Q: What does PBE0-D3(BJ) give for the gas-phase reaction ZnEt2(OH2) → ZnEt2 + H2O?
A: The Zn-O bond length to the leaving ligand in the reactant is 2.428 angstrom, the total bond order to the leaving ligand (Wiberg-Mayer analysis) is 0.05, the reciprocal of the compliance constant of the bond that breaks is 15 N/m, the QTAIM charge of the leaving ligand in the reactant is 0.02 e and the non-ZPE-corrected dissociation energy to fragments in their unrelaxed geometries is 31 kJ/mol.